DFT (r2SCAN) run on ordered Si0.75Sn0.25 (Fm-3m) finished: DOS within ~0.2 eV of EF = 0.507 states/eV per atom, average vF = 13.60 10⁵ m/s
TM run on PdTe5 (C2/m) finished: DOS within ~0.2 eV of EF = 0.229 states/eV per atom